First-principles data

tetragonal Cd₂ZnTe₃ (I4̄m2, tetragonal) / PBEsol / mh* (harmonic average over directions) 0.151 mₑ / shear modulus (VRH average) 16.72 GPa / modulus of elasticity (Hill average) 44.54 GPa / elastic constant C11 70.40 GPa / elastic constant C12 24.33 GPa
monoclinic Al₄As₃Sb (Cm, monoclinic) / RPBE+D3 / mh* (harmonic average over directions) 0.275 mₑ
monoclinic SiGe₃O₈ (C2, monoclinic) / PBEsol / mh* (harmonic average over directions) 2.815 mₑ
trigonal In₄Se₃S (P3m1, trigonal) / PBEsol+D3 (remark: doubtful: the gap is so narrow that the bands may be inverted) / mh* (harmonic average over directions) 0.097 mₑ
triclinic Al₅InWO₁₂ (P1, triclinic), +1% biaxial strain in the (001) plane, other dimensions held / PBE / mh* (harmonic average over directions) 3.326 mₑ / energy relative to the unstrained structure 2.530 meV/atom / mean biaxial stress (tension positive) 4.426 GPa
orthorhombic Na₂MgSiO₄ (C222₁, orthorhombic) / PBEsol / mh* (harmonic average over directions) 3.156 mₑ
berlinite (aluminium phosphate), at 15 GPa / r2SCAN / mh* (harmonic average over directions) 3.140 mₑ
Cs2AgInCl6 double perovskite (Fm-3m) / PBEsol (remark: doubtful) / mh* (harmonic average over directions) 0.618 mₑ
tetragonal Y₂Ga₃N₅ (I4/mmm, tetragonal) / PBEsol (remark: doubtful) / mh* (harmonic average over directions) 0.408 mₑ
zinc-blende CdS (F-43m) / r2SCAN / mh* (harmonic average over directions) 0.329 mₑ; vs lab value: CdS (wurtzite, P63mc): hole mass 0.8 m_e
tetragonal Ba₃Pb₂O₇ (I4/mmm, tetragonal) / PBE (remark: doubtful) / mh* (harmonic average over directions) 1.680 mₑ
monoclinic Cd₅S₄Se (Cm, monoclinic) / AM05 / mh* (harmonic average over directions) 0.293 mₑ
TlCl (F-43m) / PBEsol / mh* (harmonic average over directions) 1.556 mₑ; vs lab value: TlCl (Pm-3m): hole mass 0.98 m_e (along perpendicular to [100], polaron mass, X point, perpendicular to 100, cyclotron resonance)
monoclinic Ta₃VO₁₀ (Pm, monoclinic) / PBEsol / mh* (harmonic average over directions) 3.091 mₑ
BaCaHf2O6 (Fm-3m) / PBEsol (remark: doubtful) / mh* (harmonic average over directions) 1.220 mₑ
monoclinic Ga₂AlPAs₂ (Cm, monoclinic), +2% biaxial strain in the (001) plane, other dimensions held / PBE / mh* (harmonic average over directions) 0.160 mₑ
rhombohedral CuBiF₄ (R3̄m, rhombohedral), at 10 GPa / r2SCAN (remark: doubtful) / mh* (harmonic average over directions) 5.635 mₑ
Rb6PbO5 (I4mm) / PBE (remark: doubtful) / mh* (harmonic average over directions) 6.277 mₑ
monoclinic Ge₃Si₃N₈ (Cc, monoclinic) / GLLB-SC (remark: doubtful) / mh* (harmonic average over directions) 1.388 mₑ
orthorhombic In₂AlPAs₂ (Imm2, orthorhombic), +1.5% shear strain between [010] and [001] / TASK / mh* (harmonic average over directions) 0.235 mₑ
cubic potassium thioantimonate (K₃SbS₄) (I4̄3m, cubic) / LAK / mh* (harmonic average over directions) 1.608 mₑ
hexagonal CSiO₄ (P6₃, hexagonal) / PBE / mh* (harmonic average over directions) 1.583 mₑ
orthorhombic Cs₂Pt₃S₂Se₂ (Fmm2, orthorhombic), +2% biaxial strain in the (001) plane, other dimensions held / PBE / mh* (harmonic average over directions) 1.376 mₑ / energy relative to the unstrained structure 6.311 meV/atom / mean biaxial stress (tension positive) 1.606 GPa
trigonal MgCd₂Te₃ (P3m1, trigonal), +1.2% uniaxial strain along [11-20] / PBEsol / mh* (harmonic average over directions) 0.236 mₑ / energy relative to the unstrained structure 0.525 meV/atom / uniaxial normal stress (compression negative) 0.446 GPa
InAl3O6 (Cm), on the lattice of InGa3O6 / LAK / mh* (harmonic average over directions) 5.491 mₑ
trigonal PbZnSe₂ (P3m1, trigonal) / LDA / mh* (harmonic average over directions) 0.371 mₑ / elastic constant C11 70.44 GPa / elastic constant C12 31.18 GPa / elastic constant C13 23.72 GPa / elastic constant C33 58.53 GPa
hexagonal LaH₂F (P6/mmm, hexagonal) / PW91 (remark: doubtful) / mh* (harmonic average over directions) 0.388 mₑ
MgZnSSe (Pmm2), -1% uniaxial strain along [001] / GLLB-SC / mh* (harmonic average over directions) 0.509 mₑ
tetragonal BaPbHf₂O₆ (P4/mmm, tetragonal) / mBJ (remark: doubtful) / mh* (harmonic average over directions) 1.721 mₑ
tetragonal TlLi₃H₈N₄ (I4̄, tetragonal) / vdW-DF-C09 / mh* (harmonic average over directions) 2.770 mₑ
ScTaO4 (I-4m2), +1.5% uniaxial strain along [100] / GLLB-SC / mh* (harmonic average over directions) 2.221 mₑ
tetragonal CdMgZn₂Se₄ (P4̄2m, tetragonal), +2.4% biaxial strain in the (110) plane, other dimensions held / PBE+D3(BJ) / mh* (harmonic average over directions) 0.253 mₑ